According to HISS, a V_{Ti} center in anatase titania (total spin moment of 1 μB in the -1 charge state and 0 μB in the -2 charge state, with a metastable structure in the -2 charge state) (remark: one charge is never the lowest (negative U); the host also self-traps holes; such values missed their lab check) has an emission width at 0 K (hole capture at charge -2) of 0.76 eV.

According to HISS, the O_{N}–Li_{Ga} pair in wurtzite gallium(III) nitride (space group No. 186) (total magnetization (μB): 1 for q = 0, 0 for q = -1) (remark: such values missed their lab check) has an emission width at 0 K (electron capture at charge 0) of 0.50 eV.